HSE06 ΔSCF on r²SCAN+rVV10 geometries predicts that a surface Al atom (bonded to 4 O, and to C of the adsorbate; 1.6 Å below the adsorbate-free surface's top heavy atom) beside intact adsorbed MgCp2 on amorphous Al2O3 with 7.2 OH per nm² (coverage 0.90 per nm²) (remark: its lab check passed, but had no case like this; one small patch, and a learned potential made the glass; the surface is metastable, as it has a lower form; partly dissociated, with a bond stretched by over 18%; a bond of the surface opens) has an Al 2p3/2 BE shift from the substrate signal of 0.11 eV.